First-principles data

CuAu-ordered GaAlAs2 [P-4m2, no. 115], interstitial Ag (Ag(i)), alloy with an ordered atomic arrangement | HSE06 hybrid DFT (remark: the guest may have taken a host atom's site) | shortest Ag–As bond length, q = -1: 2.43 Å